| Compound | Space group | Case | Functional | Remark | Result |
|---|---|---|---|---|---|
| polar orthorhombic ZrO2 (space group 29) with cation-site Tb at 6.25% and compensating O vacancies on 1.56% of the O sublattice | - | at zero stress, single quasirandom Zr30Tb2O63 supercell without domain walls, tensor axes: 1 long axis, 3 along P (P = 0 in fluorite) | PBEsol | not checked against measurements | elastic stiffness constant C44 71 GPa; elastic stiffness constant C55 73 GPa; elastic stiffness constant C66 106 GPa |
| Cu2TiAl | Fm-3m | - | TASK | not checked against measurements | ρ₀λ product (constant mean free path approximation) 11.5 ×10⁻¹⁶ Ω m² |
| TiO2 in the rutile structure with Al on 1 of the Ti sites and F on 1 of the O sites in 16 formula units | - | stress-free Cm structure, most stable atomic arrangement found | PBEsol | not checked against measurements | calculated bandgap 1.94 eV |
| bare Rh(111) | - | surface Rh atom (bonded to H and 9 Rh, and to C of the adsorbate; 0.1 Å above the adsorbate-free surface's top heavy atom) beside reacted CH2 (split into CH (on Rh) and H (on Rh)), coverage 1.01 per nm² | PBEsol ΔSCF on r2SCAN+rVV10 geometries | other products may be lower | Rh 3d5/2 binding energy (referenced to the Fermi level, calibrated to one measured line) 307.09 eV; Rh 3d5/2 BE shift from the substrate signal -0.13 eV |
| adsorbate-free Ir (111) facet | - | C atom (in C10H8Ru; bonded to H, 2 C and Ru; C-C 1.42 to 1.43 Å, C-Ru 2.18 Å; one of 4 alike) of reacted RuCp2 (split into C10H8Ru (on Ir) and 2 × H (on Ir)), surface coverage 0.98 nm⁻² | RPBE ΔSCF on r2SCAN+rVV10 geometries | its lab check passed, but had no case like this; other products may be lower; a charge-transfer final state, so the main line may lie higher | C 1s binding energy (referenced to the Fermi level, calibrated to one measured line) 285.12 eV |
| hydrogen loss from adsorbed Si2H6 (Si2H6* → SiH3SiH2* + H*) on the Si-terminated C54-TiSi2(111) slab carrying 3.7 preadsorbed N(CH3)2/nm² | - | slab cell with a surface area of 1.36 nm² | harmonic transition-state theory on optB88-vdW//rev-vdW-DF2 | the same calculation in rev-vdW-DF2 missed its lab check on clean surfaces' barriers; the layer rearranges into a higher form than its reference, and a lower one may exist; the barrier may be far too high, as the top wasn't joined to the reactant; no saddle, as the path falls straight to the products | log₁₀(k_−1/s⁻¹), reverse step, per site with θ = 1 for each reacting adsorbate, T = 300 °C 1.2; common logarithm of the reaction probability per surface collision from the gas phase at 300 °C, layer blocking not included -10.2 |
| O-site vacancy in 1:5 Ga:Zn amorphous oxide (cation atomic ratio) | - | site-averaged | HSE06 + transition-state theory with r2SCAN prefactors | a learned potential made the glass; not checked against measurements | log10 of the vacancy jump rate in Hz at 100 °C, lowest-barrier jump, charge state +2 2.4; log10 of the vacancy jump rate in Hz at 250 °C, lowest-barrier jump, charge state +2 5.5; log10 of the vacancy jump rate in Hz at 400 °C, lowest-barrier jump, charge state +2 7.2 |
| polar orthorhombic (Pca21) Hf0.5Zr0.5O2 with Sr on 3.12% of the cation sites and compensating vacancies on 1.56% of the O sites | - | (001) film at -3% biaxial strain, one quasi-random Zr16Hf15SrO63 cell, single domain, axis 1 the long one and 3 along the polarization as counted from fluorite | r2SCAN | not checked against measurements | elastic stiffness constant C44 93 GPa; elastic stiffness constant C55 97 GPa; elastic stiffness constant C66 140 GPa |